First-principles data

GaAs(100) [F4̄3m] on a Cu₂ZnSnS₄(100) [I4̄] substrate
functional: r²SCAN+rVV10 with HSE06 band edges
valence offset (film less substrate): 0.372 eV
conduction offset (film less substrate): 0.348 eV

I4/mcm KN3(100) on I-42d CuInSe2(103)
functional: r²SCAN+rVV10 with HSE06 band edges
valence offset (film less substrate): -1.77 eV
conduction offset (film less substrate): 3.01 eV

P63/mmc InGaO3(11-20) on Fm-3m CaSe(100)
functional: r²SCAN+rVV10 with HSE06 band edges
valence offset (film less substrate): -1.87 eV
conduction offset (film less substrate): -1.41 eV

LaScO₃(001) [Pnma] on an InGaAs₂(112) [P4̄m2] [zincblende (110)] substrate
functional: r²SCAN+rVV10 with HSE06 band edges
valence offset (film less substrate): -3.13 eV
conduction offset (film less substrate): 2.15 eV

P4mm PbTiO3(210) on Pnma LaScO3(111)
functional: r²SCAN+rVV10 with HSE06 band edges
valence offset (film less substrate): 0.581 eV
conduction offset (film less substrate): -2.40 eV

BaSnO₃(100) [Pm3̄m] on a Ga₂O₃(100) [C2/m] substrate
functional: r²SCAN+rVV10 with HSE06 band edges
valence offset (film less substrate): 0.442 eV
conduction offset (film less substrate): -1.14 eV

Zr₂N₂S(0001) [P6₃/mmc] on a ThSiO₄(100) [I4₁/amd] substrate
functional: r²SCAN+rVV10 with HSE06 band edges
valence offset (film less substrate): 2.66 eV
conduction offset (film less substrate): -2.72 eV

NaRhO₂(101̄4) [R3̄m] on a CdGeAs₂(101) [I4̄2d] substrate
functional: r²SCAN+rVV10 with HSE06 band edges
valence offset (film less substrate): -0.963 eV
conduction offset (film less substrate): 1.83 eV

La₂Si₂O₇(001) [P2₁/c] on a SrAgP(101̄2) [P6₃/mmc] substrate
functional: r²SCAN+rVV10 with HSE06 band edges
valence offset (film less substrate): -4.20 eV
conduction offset (film less substrate): 1.81 eV

FeF₂(110) [P4₂/mnm] on a Na₂HgO₂(001) [I4/mmm] substrate
functional: r²SCAN+rVV10 with HSE06 band edges
valence offset (film less substrate): 1.21 eV
conduction offset (film less substrate): 2.12 eV

CoSb₃(110) [Im3̄] on a ZnF₂(100) [P4₂/mnm] substrate
functional: r²SCAN+rVV10 with HSE06 band edges
valence offset (film less substrate): 5.08 eV
conduction offset (film less substrate): -0.279 eV

ZnCN₂(110) [I4̄2d] on an Ag₂ZnSiS₄(010) [Pc] substrate
functional: r²SCAN+rVV10 with HSE06 band edges
valence offset (film less substrate): -0.532 eV
conduction offset (film less substrate): 1.41 eV